crystal & symmetry & system & theory & volume [Å³/atom] \\
\hline
V$_{0.033}$Be$_{0.967}$Te & F$\bar{4}$3m, No. 216 & random substitutional alloy & r2SCAN meta-GGA & 22.9 \\
Ca$_4$GaN & Cmcm, No. 63 & - & r2SCAN+rVV10 & 25.5 \\